Computed values

We ran r²SCAN+rVV10 on antipolar orthorhombic Pbca ZrO₂ with a lanthanum cation fraction of 6.25% and a compensating oxygen-vacancy concentration of 1.56% of O sites (coherent with the (111) plane of the polar phase at +3% biaxial strain, in its own most stable orientation, one SQS supercell (Zr₃₀La₂O₆₃)) and found that its volume per cation is 35.49 Å^3 and its in-plane film stress, averaged over the two in-plane directions (tensile > 0) is 8.0 GPa.